First-principles data

crystal; space group; system; theory; remark; result
Al5In2P3As4; R3m; -; r²SCAN; -; formation enthalpy -0.6 eV atom⁻¹
Zn2Cd2BeTe5; Imm2; -; HSE06; -; calculated bandgap energy 2.1 eV
Ga4HgP4Se; R3m; -; optB86b-vdW; doubtful: it includes the strain energy of another functional's geometry; formation enthalpy -0.3 eV atom⁻¹
MoCs2O2S2; C2/c; -3.6% equibiaxial strain in (001), other strain components zero; PBEsol; -; "E_strained − E_unstrained 10.22 meV/atom; average in-plane normal stress (+ tensile, − compressive) -1.815 GPa"
InAuGe2O6; R3; -; r²SCAN; -; average DOS within approximately ±0.2 eV of the Fermi level 0.247 states/eV per atom
Cd2SSe; I-42d; -; LDA; -; atomic volume 26 Å3/atom
Hg4ZnS5; R3m; -; PBEsol; -; "isotropic shear modulus μ (Hill approximation) 17.41 GPa; modulus of elasticity (Hill average) 47.80 GPa; stiffness matrix element C11 87.09 GPa; stiffness matrix element C12 47.64 GPa; stiffness matrix element C13 47.11 GPa; stiffness matrix element C33 105.7 GPa"
Pt4SiGe3; Pmm2; -; PBEsol; -; atomic volume 20 Å3/atom
CsGeSeS2; P1; -; r²SCAN+D3(BJ)-ATM; -; "orientationally averaged electronic relative permittivity εr,∞ 4.054; long-wavelength refractive index n∞ averaged over polarisation directions 2.014"
GaCu2Mg; P4/mmm; -; HSE06; -; atomic volume 14 Å3/atom
Ta5Rh; P4/mmm; +2% biaxial strain in the (001) plane; optB86b-vdW; -; atomic volume 18 Å3/atom
Ta3IrNi2; P4/mmm; -; HSE06; -; calculated bandgap energy 0.0 eV